Simulation summary

At the r2SCAN level, RuLaBa$_2$O$_6$ (R$\bar{3}$) shows a net moment of 0.3 μB/atom. According to PBEsol+DMFT, Fe$_4$Pd$_3$Co$_2$ (C2/m) has a theoretical band gap of 0.0 eV. According to rSCAN, MgHgTe2 (Pmn21) (+0.75% uniaxial strain along [010]) has a hole mass (harmonic mean over directions) of 0.444 m_e, an energy relative to the unstrained cell of 0.225 meV/atom and a uniaxial stress, positive in tension of 0.281 GPa. According to r2SCAN, SnAlZnSc (Pmmm) has a volume of 19 Å³/atom. According to SevenNet-l3i5 (machine-learned potential), RuY$_2$LiO$_6$ (C2/m) (remark: without LO-TO splitting) has a top optical phonon of 667 cm-1. At the HSE06 level, AgK$_5$O$_2$Se (P4/mmm) (uniaxially strained by +2% along [001]) shows a theoretical smallest direct gap of 2.788 eV, a hole mass (harmonic mean over directions) of 2.098 m_e, an energy relative to the unstrained cell of 1.546 meV/atom and a uniaxial stress, positive in tension of 0.833 GPa. According to PET-OMAD-S (machine-learned potential), AlGa$_4$InN$_6$ (P3) (uniaxially strained by -1% along [0001]) has a volume of 12 Å³/atom. According to SOGGA11, Cu2GaMnSe4 (C2) has a net moment of 0.5 μB/atom. According to r2SCAN, SnGaPt$_2$Mg$_4$ (P$\bar{6}$m2) has a volume of 19 Å³/atom. According to OFR2, FeRuN4 (P21212) has a density of states within about 0.4 eV of the Fermi level of 0.687 states/eV per atom. At the OFR2 level, Cu4FeAl5 (P4/mmm) shows a reflectance at 589 nm of 68.34 %, a refractive index at 589 nm of 3.006, an extinction coefficient at 589 nm of 4.683, a refractive index at 193 nm of 1.220 and an extinction coefficient at 193 nm of 2.219. At the HSE06 level, BiSc$_3$N (Pm$\bar{3}$m) (fixed Sc$_3$InN cell) shows a theoretical band gap of 0.0 eV.